Calculated properties

## rhombohedral Mg4Rh2Ag (R-3m)
r²SCAN results
spectral width of the hyperbolic regime: 0.00 eV
interband ε2 averaged over 800–2500 nm: 40

## tetragonal Ni5Zn2GaB2 (P4/mbm)
r²SCAN results
spectral width of the hyperbolic regime: 0.00 eV
interband ε2 averaged over 800–2500 nm: 45

## hexagonal Y4In5 (P63/mcm)
r²SCAN results
spectral width of the hyperbolic regime: 0.00 eV
interband ε2 averaged over 800–2500 nm: 47

## tetragonal La2Pd3AuAl4 (P-4m2)
r²SCAN results
spectral width of the hyperbolic regime: 0.00 eV
interband ε2 averaged over 800–2500 nm: 37

## La3SnTe2 (Immm)
r²SCAN+rVV10 results
spectral width of the hyperbolic regime: 0.00 eV
interband ε2 averaged over 800–2500 nm: 5.0

## K2NiF4-type Sr2RuO4
r²SCAN results
spectral width of the hyperbolic regime: 0.96 eV
interband ε2 averaged over 800–2500 nm: 0.11

## monoclinic Mg2Pt2Ga (C2/c)
r²SCAN results
spectral width of the hyperbolic regime: 0.00 eV
interband ε2 averaged over 800–2500 nm: 44

## tetragonal Ca2Pt3GeSi4 (P-4m2)
r²SCAN results
spectral width of the hyperbolic regime: 0.00 eV
interband ε2 averaged over 800–2500 nm: 35